First-principles data

Formula & System & Method & Remark & Shortest Cu-Cu bond distance [Å] & d$_{max}$(Cu–Cu) [Å] & Shortest Cu–F_ads bond distance [Å] & d$_{max}$(Cu–F_ads) [Å] \\
\hline
pristine copper (111) substrate & surface Cu atom (bonded to 9 Cu, and to 2 F of the adsorbate; 0.1 Å above the adsorbate-free surface's top heavy atom) beside reacted F2 (split into 2 × F (on Cu)), coverage 1.14 per nm² & r²SCAN+rVV10 & other products may be lower & 2.49 & 2.67 & 2.11 & 2.16 \\